First-principles data

When the reaction cyclo[C(CH(CH3)2)CHCH2C(CH3)CHCH]* → cymene* + H* on Ru(0001) (cymene: p-cymene) is calculated with rev-vdW-DF2 (remark: this method missed its lab check), the forward barrier Ea,fwd, referenced to the adsorbed reactant is 0.42 eV. We ran optB88-vdW//rev-vdW-DF2 on AlHI(ads) → AlI(ads) + H(ads) on the Mo(110) surface (remark: the same calculation in rev-vdW-DF2 missed its lab check; an adsorbate has partly split) and found that its forward barrier Ea,fwd, referenced to the adsorbed reactant is 0.02 eV.